First-principles data

crystal, symmetry, case, method, remark, energy relative to the ferromagnetic start [meV per Fe atom]
hexagonal FeGe, "P6/mmm, No. 191", non-spin-polarized, DFT-PBEsol, doubtful: it includes the strain energy of another functional's geometry, 183.4